When a neutral vacant yttrium site (6-fold site) in Y4TeSe2 (R-3m) (28-atom supercell, elemental reference states) is calculated with GGA-PBEsol, the defect formation enthalpy ΔHf is 1.39 eV. We ran TM on the neutral hydrogen interstitial in Zn2PBr (I-42d) (32-atom supercell, elemental reference states) (remark: doubtful: it includes the strain energy of another functional's geometry) and found that its defect formation enthalpy ΔHf is 1.54 eV. When neutral antisite gallium on the aluminum sublattice in Ti3Ir2CuGaAl2 (Amm2) (27-atom supercell, elemental reference states) is calculated with GGA-PBEsol, the defect formation enthalpy ΔHf is 0.05 eV. We ran MACE-MPA-0 (machine-learned potential) on a neutral vacant nitrogen site (site 2 of 4) in ordered W0.75Mo1.25N (Pmm2) (24-atom supercell, elemental reference states) and found that its defect formation enthalpy ΔHf is 1.46 eV. When neutral antisite selenium on the sulfur sublattice (site 2 of 6) in Mo3VS6Se2 (Pm) (24-atom supercell, elemental reference states) is calculated with PET-OMAD-S (machine-learned potential) (remark: doubtful: it includes the strain energy of another functional's geometry), the defect formation enthalpy ΔHf is 0.39 eV. When neutral antisite aluminum on the platinum sublattice in Ba2Pt6AlP (R-3m) (30-atom supercell, elemental reference states) is calculated with SOGGA (remark: doubtful: it includes the strain energy of another functional's geometry), the defect formation enthalpy ΔHf is 0.11 eV. When neutral antisite selenium on the platinum sublattice in a sheet of HfSnPtSe6 (36-atom supercell, elemental reference states) is calculated with r2SCAN+D3(BJ)-ATM, the defect formation enthalpy ΔHf is 1.84 eV. We ran AM05 on a neutral vacant cobalt site in CoCuAl6 (Pmmm) (32-atom supercell, elemental reference states) (remark: doubtful: it includes the strain energy of another functional's geometry) and found that its defect formation enthalpy ΔHf is 1.65 eV. We ran GGA-PBEsol on a neutral Ba vacancy in BaAgO2 (P4/mmm) (32-atom cell, from the pure elements) and found that its defect formation enthalpy ΔHf is 7.55 eV. When a neutral vacant potassium site (site 1 of 2) in K3Ta2FeO9 (P-3m1) (30-atom supercell, elemental reference states) is calculated with HSE (remark: doubtful: it includes the strain energy of another functional's geometry), the defect formation enthalpy ΔHf is 4.96 eV. When neutral antisite titanium on the copper sublattice in TiRhCuSn (F-43m) (32-atom supercell, elemental reference states) is calculated with vdW-DF-C09 (remark: doubtful: it includes the strain energy of another functional's geometry), the defect formation enthalpy ΔHf is -0.34 eV. We ran AM05 on the neutral hydrogen interstitial in Mg3Au2Zn2 (Cmmm) (28-atom supercell, elemental reference states) (remark: doubtful: it includes the strain energy of another functional's geometry) and found that its defect formation enthalpy ΔHf is 0.50 eV.